{"formula": "orthorhombic Y₂CuInS₄", "sg": "#63", "xc": "r²SCAN shifted to the HSE06 gap", "refractive index at 589 nm (along a)": 2.94, "refractive index at 589 nm (along b)": 2.81, "refractive index at 589 nm (along c)": 2.91}
{"formula": "monoclinic La₂IrGa₂", "sg": "#12", "xc": "r²SCAN", "states at Fermi level with spin-orbit coupling [per eV per atom]": 0.78}